First-principles data

With DFT-HSE06, we obtain for a (110)-oriented PtAgCu2 surface [P4/mmm] (film thickness 7.9 Å) (remark: doubtful: it includes the strain energy of another functional's geometry) a specific surface energy of 1.41 J m-2.
Calculations on neutral oxygen at an interstitial site (O_i) in Ti5Al2C2N [R-3m] (40-atom cell, μi = μi(pure element)) with DFT-r2SCAN yield an energy of formation of -3.88 eV.
Calculations on tellurium incorporated on the chlorine sublattice (Te_Cl) (site 3 of 6) in FeCl3 [P1] (substitution level 1/24) with BEEF-vdW yield a total magnetic moment per cell of 1.001 μ_B and a largest local magnetic moment (spin contribution) of 3.674 μ_B.
With DFT-HSE06, we obtain for Ti7FeIn4N4 [P-6m2] (far configuration) a density of states within about 0.4 eV of the Fermi energy of 0.317 states/eV per atom, a spin polarization near the Fermi level of -8.71 %, a total magnetic moment per cell of 6.002 μ_B and a largest local magnetic moment (spin contribution) of 3.102 μ_B.
Calculations on TiMo [Pmmn] with HISS yield a calculated energy gap of 0.00 eV.
Calculations on CdBiS2Cl [C2/m] with PBEsol+D3(BJ) yield a calculated largest energy gap near the Fermi level of 1.696 eV and a calculated E_LUMO − E_HOMO of 1.696 eV.
With DFT-r2SCAN, we obtain for zirconium incorporated on the gold sublattice (Zr_Au) in AuCu [Pm-3m] (substitution level 1/16) a density of states within about 0.4 eV of the Fermi energy of 0.291 states/eV per atom.
Calculations on a neutral platinum vacancy (V_Pt) (site 1 of 3) in Sr2Pt4Ga3Sb [P-4m2] (30-atom cell, μi = μi(pure element)) with r2SCAN+rVV10 (remark: doubtful: it includes the strain energy of another functional's geometry) yield an energy of formation of 1.38 eV.